{"compound": "a-TiO2", "system": "H interstitial (H_i), mean value for the sites sampled", "method": "hybrid DFT (HSE06)", "remark": "this method missed its lab check; a learned potential made the glass; only 1 of 12 sites gave a value", "vertical trap level above the valence band edge for q = -1 → 0 [eV]": 0.32, "E_CBM − ε_vert(-1→0) [eV]": 3.95}
{"compound": "amorphous Si2N2O", "system": "Ag on Si's site, mean over sites", "method": "hybrid DFT (HSE06)", "remark": "this method missed its lab check in oxides; a learned potential made the glass; only 3 of 6 sites gave a value", "vertical trap level above the valence band edge for q = -1 → -2 [eV]": 3.08, "E_CBM − ε_vert(-1→-2) [eV]": 1.46, "vertical trap level above the valence band edge for q = -2 → -1 [eV]": 1.53, "E_CBM − ε_vert(-2→-1) [eV]": 3.17}
{"compound": "a-ZrO2", "system": "substitutional Co impurity at the Zr site (CoZr), mean value for the sites sampled", "method": "hybrid DFT (HSE06)", "remark": "this method missed its lab check; a learned potential made the glass", "vertical trap level above the valence band edge for q = -1 → -2 [eV]": 3.42, "E_CBM − ε_vert(-1→-2) [eV]": 1.79, "vertical trap level above the valence band edge for q = -2 → -1 [eV]": 1.15, "E_CBM − ε_vert(-2→-1) [eV]": 4.06, "vertical trap level above the valence band edge for q = -3 → -2 [eV]": 3.83, "E_CBM − ε_vert(-3→-2) [eV]": 1.38}